{"compound": "Pd5Sr2Si3", "space_group": "Ibam, no. 72", "method": "r2SCAN", "Sr 4d partial density of states at the Fermi level per eV per Sr atom": 0.35, "Pd 4d partial density of states at the Fermi level per eV per Pd atom": 0.24, "Si 3p partial density of states at the Fermi level per eV per Si atom": 0.53}
{"compound": "GeNbS2", "space_group": "P6_3/mmc, no. 194", "method": "r2SCAN", "Ge 4s partial density of states at the Fermi level per eV per Ge atom": 0.071, "Ge 4p partial density of states at the Fermi level per eV per Ge atom": 0.29, "Nb 4d partial density of states at the Fermi level per eV per Nb atom": 0.57, "S 3p partial density of states at the Fermi level per eV per S atom": 0.090}